Calculated properties

crystal; symmetry; case; functional; remark; surface energy [J/m2]
CaRhSi; P4/nmm; (100) surface, 10.2 Å film; HSE06; doubtful: it includes the strain energy of another functional's geometry; 1.21
Mg₄La₂AuAg; Amm2; (110)-oriented surface, 8.0 Å film; WC; doubtful: it includes the strain energy of another functional's geometry; 1.31